free pair of neutral indium and gold atoms, lowest electronic state found, spin-unrestricted | scalar-relativistic r2SCAN | expectation value of S² at a separation of 1.5 Å: 0.00 | expectation value of S² at a separation of 1.6 Å: 0.00 | expectation value of S² at a separation of 1.8 Å: 0.00 | expectation value of S² at a separation of 2 Å: 0.00 | expectation value of S² at a separation of 2.2 Å: 0.00 | expectation value of S² at a separation of 2.4 Å: 0.00